{"formula": "PtS₂Cl₂", "sg": "#12", "case": "two-dimensional structure, 2 layers thick", "xc": "rVV10", "ionization potential [eV]": 7.0}
{"formula": "Sc6Sb2P", "sg": "P-62m", "case": "In substituting for Sb, 25% In", "xc": "LDA (VWN)", "density of states within about 0.4 eV of the Fermi level [states/eV per atom]": 1.268}
{"formula": "Y₃Ru₂Au", "sg": "#123", "xc": "DFT-r2SCAN", "density of states within about 0.2 eV of the Fermi level [states/eV per atom]": 0.507}
{"formula": "Sc₃Rh₄Cu", "sg": "#166", "xc": "r²SCAN+SOC", "density of states within about 0.4 eV of the Fermi level [states/eV per atom]": 0.406}
{"formula": "CsPbCO3F", "sg": "P-6m2", "case": "Si substituting for C, 1 in 6", "xc": "MACE-MPA-0 (machine-learned potential)", "remark": "doubtful: the cell's symmetry or starting geometry may have kept it from a lower structure", "substitution energy [eV]": -1.3}
{"formula": "NbCoTe₂", "sg": "#156", "case": "neutral cobalt monovacancy, 36 atoms/cell", "xc": "r²SCAN+rVV10", "mean outward shift of the defect site's first shell of neighbours [Å]": -0.073, "largest shift of a host atom [Å]": 0.124}
{"formula": "Au8Sn", "sg": "I4/mmm", "case": "(001) surface, 4.1 Å film", "xc": "DFT-HSE06", "density of states within about 0.2 eV of the Fermi level [states/eV per atom]": 0.237}
{"formula": "Ti3Zn3N", "sg": "Fd-3m", "case": "Co substituting for Zn (6-fold site), 1 in 12", "xc": "r²SCAN+rVV10", "substitution energy [eV]": 0.5}